DFT results

tetragonal scheelite bismuth orthovanadate, bismuth self-interstitial, at the chemical potential limit most favorable to the defect; r2SCAN with HSE06 band edges; midgap formation energy: 2.08 eV
HgBeTe2 (I-42d), N on Te's site, in the growth that favours it most; r2SCAN+rVV10 with HSE06 band edges; defect formation energy at the valence band maximum (q = +1): 4.10 eV; defect formation energy at the valence band maximum (q = 0): 3.77 eV; defect formation energy at the valence band maximum (q = -1): 3.80 eV
Berthollet's salt(011) surface (Pnma, #62), O termination above K, from the bulk band edges; HSE06; E_vac − E_CBM: 0.33 eV
Ti3Ge(100) surface (I-4, #82), Ti termination above Ge and Ti; r2SCAN; scalar surface stress ½ Tr f (positive if tensile): 1.8 N/m
beta-silicon nitride, pair made of oxygen at an interstitial site and a silicon-on-nitrogen antisite; HSE06 (remark: Si_N–O_i can rearrange into a lower defect); E_bind (neutral pair from neutral constituents, positive = bound): 4.14 eV
Fe2O2(TeO3) (P21/c, #14), neutral tellurium vacancy defect, under tellurium-rich conditions; r2SCAN+U; formation energy before relaxation: 9.22 eV; variation of the total magnetic moment: 0.0 Bohr magnetons
LiNb0.875Ta0.125O3 (R3c, #161), random alloy; HSE06; computed electronic band gap E_g with SOC included: 5.00 eV; computed E_g (direct): 5.10 eV; computed band gap bowing parameter: 0.54 eV
Hg2(AsO4)F (C2/c), N on O's site, site 8f at 0.2 0.34 0.68; r2SCAN with HSE06 band edges; number of unpaired electrons in the 0 charge state: 1; number of unpaired electrons in the -1 charge state: 0.00
gamma-tin(IV) nitride(100) surface, half a plane of Sn termination above 2 N; r2SCAN; surface energy: 1.86 J/m^2
Ca6CuN (C2/m, #12); r2SCAN+rVV10; E_exf: 65.7 meV/Å²; exfoliation energy: 351 meV per atom; monolayer density of states at the Fermi level: 0.49 per eV per atom; work function of the layer: 2.96 eV; monolayer total magnetic moment: 1.4 μB per formula unit
Ruddlesden-Popper Ba2SnO4 (I4/mmm), interstitial O; HSE06; (+/0) thermodynamic transition level above the valence band edge: 0.80 eV; donor ionization energy (+/0): 3.57 eV; (0/2-) thermodynamic transition level above the valence band edge: 2.82 eV; (0/2-) thermodynamic transition level below the conduction band edge: 1.56 eV
Mg2Sn2As3P (C2), Li on Mg's site, in the growth that favours it most; r2SCAN+rVV10 with HSE06 band edges; defect formation energy at the valence band maximum (q = 0): 1.49 eV; defect formation energy at the valence band maximum (q = -1): 1.53 eV
HgZn2Se3 (Cc, #9), selenium vacancy defect, 4a site at (0.14, 0.09, 0.4); DD-RSH-CAM; (2+/0) thermodynamic transition level above the valence band edge: 0.93 eV; (2+/0) thermodynamic transition level below the conduction band edge: 0.95 eV
α-quartz silicon dioxide (P3221, #154), pair made of carbon on the silicon site and carbon on the silicon site; r2SCAN (remark: the host may rearrange around C_Si–C_Si(-2); some electrons of C_Si–C_Si(-2) may be the host's own; some electrons of C_Si(-2) may be the host's own; the host may rearrange around C_Si(-2)); E_bind (C_Si (q = -2) + C_Si (q = 0) → (C_Si-C_Si) (q = -2), positive = bound): 1.58 eV
praseodymium indate (Pnma, #62), magnesium on the praseodymium site; r2SCAN with HSE06 band edges; emission linewidth at 300 K for electron capture by the 0 charge state: 0.67 eV
AgMg2InS4 (I-42m), S vacancy; DD-RSH-CAM (remark: further charges may be stable); (2+/0) thermodynamic transition level above the valence band edge: 1.78 eV; (2+/0) thermodynamic transition level below the conduction band edge: 1.84 eV
ScAl7N8 (Cm), (021) surface, ending in Al4N3 over N, from the bulk band edges; r2SCAN; ionisation energy: 6.37 eV
Ni5Sb2(101) surface (C2/m, #12), Ni5Sb2 termination above Ni5Sb2; r2SCAN; Δz of surface Sb (positive away from the slab center): 0.17 Å; Δz of surface Ni (positive away from the slab center): -0.10 Å
Sr2TmTaO6(10-1) surface (P21/c, #14), O termination above O and O, from the bulk band edges; HSE06 (remark: 4f levels left out); ionisation energy: 7.05 eV
Zr3Cu4Ge2 (P-62m, #189), neutral germanium vacancy defect, under germanium-rich conditions; r2SCAN; E_form: 3.47 eV
2H-tungsten diselenide (P63/mmc, #194), nitrogen at an interstitial site; r2SCAN+rVV10 with HSE06 band edges; number of unpaired electrons in the +1 charge state: 0.00; number of unpaired electrons in the 0 charge state: 1; number of unpaired electrons in the -1 charge state: 0.00
In6TeO12(21-34) surface (R-3, #148), O termination above In6TeO10, from the bulk band edges; r2SCAN; E_vac − E_CBM: 5.01 eV
kyanite (Al2SiO5) (P-1), interstitial H; r2SCAN with HSE06 band edges; (+/-) thermodynamic transition level above the valence band edge: 4.89 eV; (+/-) thermodynamic transition level below the conduction band edge: 2.81 eV
CuAgGa4(101) surface (P4/mmm, #123), Ga termination above Ga and CuAg; r2SCAN; scalar surface stress ½ Tr f (positive if tensile): 0.4 N/m
L12 Cu3Ag (Pm-3m), Ag and Cu on each other's sites, charge: 0; r2SCAN; antisite pair formation energy (nearby sites): -0.05 eV
Y2PdCuAl4(100) surface (Amm2, #38), Al termination above Al and YPd; r2SCAN; work function: 4.14 eV
Cu2HgSiSe4 (Pmn21), Cr on Cu's site, in the growth that favours it most; r2SCAN with HSE06 band edges; defect formation energy at the valence band maximum (q = +1): 0.76 eV; defect formation energy at the valence band maximum (q = 0): 1.56 eV
wurtzite beryllia, pair made of boron on the beryllium site and boron on the beryllium site; PBE0 (remark: B_Be–B_Be(-6) has rearranged away from the named sites; some electrons of B_Be–B_Be(-6) may be the host's own; B_Be–B_Be(-6) may not be converged); E_bind (B_Be (q = -3) + B_Be (q = -3) → (B_Be-B_Be) (q = -6), positive = bound): 1.41 eV
Ba2NCl(10-14) surface (R-3m, #166), Ba termination above NCl, from the bulk band edges; HSE06; E_vac − E_CBM: 0.88 eV
C9H10AgNO3(001) surface (P21, #4), H termination above H and C, from the bulk band edges; r2SCAN+rVV10; E_vac − E_CBM: 1.89 eV
barium calcium tungstate (I4/m, #87), thulium on the calcium site; r2SCAN with HSE06 band edges (remark: further charges may be stable); number of unpaired electrons outside 4f shells in charge state +1: 0.00; number of unpaired electrons outside 4f shells in charge state 0: 1
Ti3AlC4 (Pm-3m), dilute Zn solute; r2SCAN (remark: it replaces C; with a chemical potential of 0.0 eV for the replaced atom); solution energy relative to the elemental solute: 0.96 eV